Computed values

Q: What does r²SCAN give for the (100) surface of Pd₅Te₂ (C2/m, #12) (12.4 Å thick film) (remark: doubtful: the cells may differ in a second way, such as a distortion that only some of them made, so their differences needn't come from the stated change)?
A: The surface energy per unit area is 1.0 J m-2.

Q: What does MS-B86bl give for the (001) surface of VMo (P4/nmm, #129) (12.2 Å thick film) (remark: doubtful: it includes the strain energy of another functional's geometry)?
A: The surface energy per unit area is 3.5 J m-2.

Task: estimate the HISS result for the (110) surface of Pd₇SnP₂ (Fmmm, #69) (7.9 Å thick film) (remark: doubtful: it includes the strain energy of another functional's geometry).
Answer: surface energy per unit area 1.1 J m-2

Task: estimate the PBEsol result for the (112̄0) surface of RbCrVCl₆ (P312, #149) (6.2 Å thick film).
Answer: surface energy per unit area 0.3 J m-2

Q: What does HSEsol give for the (110) surface of Ta₃Ni₂ (I4/mmm, #139) (6.7 Å thick film) (remark: doubtful: it includes the strain energy of another functional's geometry)?
A: The surface energy per unit area is 2.9 J m-2.

Task: estimate the HSEsol+SOC result for the (101̄0) surface of Sr₂Cu₃Al₆ (P6̄2m, #189) (6.7 Å thick film) (remark: doubtful: it includes the strain energy of another functional's geometry).
Answer: surface energy per unit area 1.0 J m-2

Task: estimate the PBEsol result for the (110) surface of KNa₂Sb (Fm3̄m, #225) (5.4 Å thick film).
Answer: surface energy per unit area 0.3 J m-2

Task: estimate the r²SCAN-L result for the (110) surface of ordered Mg₀.₅Zn₀.₅SiO₃ (C2/c, #15) (12.9 Å thick film) (remark: doubtful: it includes the strain energy of another functional's geometry).
Answer: surface energy per unit area 1.0 J m-2

Task: estimate the PET-MAD-S 1.6 (machine-learned potential) result for the (100) surface of Ba₂Au (I4/mcm, #140) (3.9 Å thick film).
Answer: surface energy per unit area 0.5 J m-2

Task: estimate the SevenNet-l3i5 (machine-learned potential) result for the (11-20) surface of Cs4HgP2 (R-3m) (6.1 Å film).
Answer: surface energy per unit area 0.0 J m-2

Task: estimate the r²SCAN+SOC result for the (010) surface of PtAg₃ (C2/m, #12) (4.2 Å thick film) (remark: doubtful: it includes the strain energy of another functional's geometry).
Answer: surface energy per unit area 1.3 J m-2

Q: What does r²SCAN give for the (110) surface of Ti₆C₅ (C2/m, #12) (13.1 Å thick film)?
A: The surface energy per unit area is 2.9 J m-2.

Q: What does SOGGA give for the (001) surface of Nb₂V₂C₃ (C2/m, #12) (5.0 Å thick film) (remark: doubtful: it includes the strain energy of another functional's geometry)?
A: The surface energy per unit area is 2.6 J m-2.

Q: What does BLYP give for the (100) surface of LiAuS₂ (C2/m, #12) (16.8 Å thick film) (remark: doubtful: it includes the strain energy of another functional's geometry)?
A: The surface energy per unit area is 0.0 J m-2.

Q: What does r²SCAN give for the (100) surface of BaEu2NiO5 (Immm) (3.8 Å film) (remark: doubtful: the cell isn't fully relaxed)?
A: The surface energy per unit area is 1.1 J m-2.

Q: What does PBEsol give for the (101̄0) surface of Ag₅Al (P6̄2m, #189) (4.3 Å thick film)?
A: The surface energy per unit area is 1.2 J m-2.

Q: What does r²SCAN give for the (10-10) surface of Y3IrAu2In3 (P-62m) (13.2 Å film)?
A: The surface energy per unit area is 1.3 J m-2.

Q: What does HSE06 give for the (101̄1) surface of Rh₂Ni₃ (R3̄m, #166) (8.9 Å thick film) (remark: doubtful: it includes the strain energy of another functional's geometry)?
A: The surface energy per unit area is 2.0 J m-2.

Q: What does MACE-MPA-0 (machine-learned potential) give for the (100) surface of Fe₂Co₅Ge (Pbam, #55) (7.3 Å thick film)?
A: The surface energy per unit area is 2.2 J m-2.

Q: What does r²SCAN give for the (112̄0) surface of ordered Ba₀.₅Ca₀.₅As (P6̄m2, #187) (7.1 Å thick film) (remark: doubtful: the cells may differ in a second way, such as a distortion that only some of them made, so their differences needn't come from the stated change)?
A: The surface energy per unit area is 0.8 J m-2.

Q: What does PBEsol give for the (101̄1) surface of AgCu₂Sn₄ (R3̄m, #166) (3.7 Å thick film)?
A: The surface energy per unit area is 0.6 J m-2.

Q: What does r²SCAN give for the (112̄0) surface of RuRh₂Pd (R3̄m, #166) (6.7 Å thick film)?
A: The surface energy per unit area is 2.5 J m-2.

Q: What does r²SCAN+rVV10 give for the (110) surface of K₂MnHgCl₆ (P1̄, #2) (7.2 Å thick film) (remark: not the ground state; doubtful: it includes the strain energy of another functional's geometry)?
A: The surface energy per unit area is 0.2 J m-2.

Q: What does PET-OMAD-S (machine-learned potential) give for the (110) surface of ZrPtCuAl (F-43m) (4.5 Å film)?
A: The surface energy per unit area is 1.6 J m-2.

Task: estimate the r²SCAN result for the (101̄1) surface of hexagonal HfB₂ (10.6 Å thick film).
Answer: surface energy per unit area 3.1 J m-2

Task: estimate the r²SCAN result for the (100) surface of TaMo2Si6 (C2/m) (17.8 Å film).
Answer: surface energy per unit area 2.4 J m-2

Q: What does r²SCAN give for the (010) surface of LuMoO₄Cl (P1̄, #2) (11.9 Å thick film)?
A: The surface energy per unit area is 0.5 J m-2.

Task: estimate the r²SCAN result for the (112̄0) surface of HgGe₂S₂ (R3̄m, #166) (5.4 Å thick film).
Answer: surface energy per unit area 0.3 J m-2

Task: estimate the r²SCAN+rVV10 result for the (110) surface of Ni₃B (I4̄, #82) (11.8 Å thick film).
Answer: surface energy per unit area 2.5 J m-2

Task: estimate the HSE06 result for the (010) surface of GaAl₂P₂Sb (Cm, #8) (6.0 Å thick film).
Answer: surface energy per unit area 0.8 J m-2

Task: estimate the HISS result for the (001) surface of NaVF₄ (P2₁/c, #14) (11.0 Å thick film) (remark: doubtful: it includes the strain energy of another functional's geometry).
Answer: surface energy per unit area 0.5 J m-2

Q: What does PBEsol give for the (110) surface of TiAuZn₂ (Fm3̄m, #225) (8.7 Å thick film)?
A: The surface energy per unit area is 1.3 J m-2.